Simulation summary

[r2SCAN meta-GGA] Pd7Pt (Fm-3m): density of states at the Fermi energy = 1.51 per eV per atom
[r2SCAN+rVV10] C13H22O (P2_1): m_h* along a = 3.5 m₀, b-axis hole effective mass = 18 m₀
[r2SCAN+rVV10 shifted to the HSE06 gap] FrMgSb (P4/nmm): theoretical absorption onset relative to the band gap = 0.42 eV, photon energy at which the direct absorption coefficient reaches 10 μm⁻¹ = 2.45 eV, optical absorption coefficient for vertical transitions at a wavelength of 589 nm = 3.4 per μm, theoretical maximum power conversion efficiency of a 0.5 μm thick solar cell from direct absorption = 20.3 %
[r2SCAN meta-GGA] La3Ni2Rh2Si4 (Immm): interband contribution to ε_2 at 0.5 eV = 71, interband contribution to ε_2 at 0.75 eV = 53, interband contribution to ε_2 at 1 eV = 36, interband contribution to ε_2 at 1.25 eV = 26, interband contribution to ε_2 at 1.5 eV = 17, interband contribution to ε_2 at 2 eV = 13
[r2SCAN meta-GGA] LaRuH5 (P2_1/m): hydrogen 1s occupation number per atom = 1.1, band center ε_1s − E_F of occupied H states = -5.77 eV
[r2SCAN meta-GGA] CsAc(TeO3)2 (C2/c): cesium 5p occupation number per atom = 6.0, mean energy of the filled cesium 5p states measured from the valence band edge = -6.51 eV, actinium 6d occupation number per atom = 1.0, mean energy of the filled actinium 6d states measured from the valence band edge = -2.75 eV, actinium 5f occupation number per atom = 0.4, mean energy of the filled actinium 5f states measured from the valence band edge = -2.27 eV
[r2SCAN meta-GGA] Y8As3Se5 (R-3m): real part of the dielectric function at 633 nm = 0.30, imaginary relative permittivity (2nk) at 633 nm = 1.2
[r2SCAN meta-GGA] HfCo5 (Cmmm): N(E_F) including spin-orbit coupling = 0.63 per eV per atom, cohesive energy with SOC = 4.92 eV per atom
[HSE06 hybrid DFT] C11H10CrO3 (P2_1/m): theoretical energy gap = 4.08 eV
[r2SCAN meta-GGA] Sc6Ni13Ga4 (Im-3m): mean atoms-in-molecules (AIM) charge on Sc = 1.55 e, mean atoms-in-molecules (AIM) charge on Ni = -0.69 e, mean atoms-in-molecules (AIM) charge on Ga = -0.09 e
[r2SCAN+rVV10] IBr3Cl2 (C2/c): principal component of the electric field gradient at the iodine site = -115 ×10²¹ V/m², quadrupole asymmetry parameter for iodine = 0.22, magnitude of the I quadrupole coupling constant = 1906 MHz, highest zero-field quadrupole resonance frequency of the I nuclei = 566 MHz, principal component of the electric field gradient at the chlorine site = -19.8 ×10²¹ V/m², quadrupole asymmetry parameter for chlorine = 0.92
[r2SCAN+rVV10] Ra5Po4S (Immm): first-neighbor distance r(Ra–S) = 3.38 angstrom, first-neighbor distance r(Ra–Po) = 3.59 angstrom